Computed values

According to PET-OMat-S (machine-learned potential), a neutral Au monovacancy (VAu) in Mn₂AuC (space group #194) (32-atom supercell, elemental reference states) has a formation energy of 1.1 eV.

At the r²SCAN level, Ni₈Cu (space group #139) shows a formation energy of 0.0 eV/atom.

According to LDA, the (010) surface of Sc2GaAlN4 (space group C2/m) (6.1 Å film) (remark: doubtful: it includes the strain energy of another functional's geometry) has a surface energy of 2.5 J/m2.

At the HSE12s+SOC level, the (100) surface of BaAu2GaGe (space group P4/nmm) (6.9 Å film) shows a calculated band gap of 0.0 eV.

According to HSE06, S substituting for O (SO) (site 4 of 4) in La₂ZnO₄ (space group #12) (2.5% S substitution) has a lattice constant a of 14.03 Å, a lattice constant b of 3.842 Å, a lattice constant c of 10.02 Å, a mean distance from the doped site to its nearest neighbour of 2.205 Å and a change in volume per atom of 1.233 %.

According to HSE12s, a 2D form of CdBr₂ (space group #166) (4-layer) has an electron affinity of 3.9 eV.

At the r²SCAN-L level, Mg substituting for Bi (MgBi) in Ti₃Bi (space group #223) (substituted fraction x = 1/8) shows a substitution energy of 1.2 eV.

At the PET-OMat-S (machine-learned potential) level, CoGa₂ (001) (space group #63) (thickness t = 12.1 Å) shows a surface energy of 1.2 J/m2.

At the BEEF-vdW level, a neutral Ti-on-Mn antisite defect (TiMn) in Ti₂MnTe₆ (space group #164) (36-atom host supercell) shows a density of states within about 0.4 eV of the Fermi level of 0.571 states/eV per atom, a spin polarisation near the Fermi level of 8.94 %, a net spin moment of the cell of 9.204 μB and a largest spin moment on one atom of 3.197 μB.

At the AM05 level, Sr₃SeTe₂ (space group #71) (remark: doubtful: it includes the strain energy of another functional's geometry) shows a formation energy of -1.9 eV/atom.

At the HSEsol+SOC level, NbW₂Mo (110) (space group #225) (thickness t = 11.2 Å) shows a work function of 4.8 eV.

At the HISS level, Fe₅PtPd₄ (110) (space group #123) (thickness t = 7.6 Å) (remark: doubtful: the k-mesh, or the interpolation on it, may be too coarse) shows a work function of 4.4 eV.